Simulation summary

Ru2Si [No. 189] / r2SCAN (remark: the magnetic order is undecided) / magnetic moment per atom: 0.05 Bohr magnetons per atom
AgZn3GaS5 [No. 1] / r2SCAN / atomic volume: 20.4 Å^3/atom
Ta19Nb4Pb2 [No. 123] / r2SCAN / B0: 159 GPa
Ca15AgGe16N32 [No. 82] / r2SCAN / largest atom-resolved magnetic moment: 0.23 μ_B / magnetic polarization J: 0.00 T / ferromagnetic stabilization energy relative to the lowest competing magnetic order: -3 meV per magnetic atom
MnGa3Nb11WO36 [No. 1], (01-1) surface plane / r2SCAN / specific surface energy: 0.94 J m⁻²
Sc3HfN4 [No. 65] / r2SCAN / magnetic moment per atom: 0.00 Bohr magnetons per atom
Mn3Al4Si3 [No. 129] / r2SCAN / enthalpy of formation: -0.24 eV per atom
Ag4Mg8Ga3SbSe16 [No. 115] / HSEsol / magnetic moment per atom: 0.00 Bohr magnetons per atom
rock-salt LuN / r²SCAN+rVV10 / modulus of rigidity: 159 GPa / elastic modulus: 372 GPa
V2Tc [No. 65] / r2SCAN / atomic volume: 13.4 Å^3/atom
Li3Sb(OH)6F2 [No. 12] / r²SCAN+rVV10 / ρ: 3.28 g/cc / cohesive energy per atom: 3.99 eV per atom
H-type La2Si2O7 / HSE06 / optical dielectric constant: 3.27 / lowest optical phonon frequency at Γ: 49 1/cm / highest phonon frequency at Γ with the non-analytical term correction: 1069 1/cm
TiRhSi [No. 62], (102) surface plane / r2SCAN / specific surface energy: 2.42 J m⁻²
Ca23TiW7PoO48 [No. 2] / r²SCANh / computed energy band gap: 1.89 eV
Ba2Y2Bi3 [No. 166] / r²SCAN+rVV10 / B0: 23 GPa
Na2IrN [No. 164] / r2SCAN / ρ: 5.96 g/cc / E_compound − E_competing phases: -135 meV atom⁻¹ / cohesive energy per atom: 3.72 eV per atom / electronic density of states at the Fermi level N(EF): 0.18 per eV per atom
MnFe6Al [No. 65], (110) surface plane / r2SCAN / specific surface energy: 2.51 J m⁻²
CsPt4Cd2In5 [No. 129] / r²SCAN+rVV10 / modulus of rigidity: 22 GPa / elastic modulus: 59 GPa
NaMgSbO4 [Pnma] / r2SCAN / enthalpy of formation: -2.06 eV per atom
hexagonal La2O3 [No. 164], oxygen-site vacancy / the study of a defect in DD-RSH-CAM (on r²SCAN's structures) / DD-RSH-CAM donor ionisation energy E_CBM − ED of the anion vacancy: 1.21 eV / deepest defect level from the nearest band edge (DD-RSH-CAM): 1.83 eV
In7HfV7O28(CO4) [Cm] / r²SCANh / computed energy band gap: 3.66 eV
LaNiGa [No. 62] / PBEsol / B0: 82 GPa
Ba2Ca3C3P2 [Pnma], (010) surface / RPBE / adsorption energy of atomic nitrogen at the GGA-RPBE level: 0.62 eV
Ba3ZnO4 [No. 220] / r2SCAN / ρ: 5.67 g/cc / E_compound − E_competing phases: 122 meV atom⁻¹ / cohesive energy per atom: 4.78 eV per atom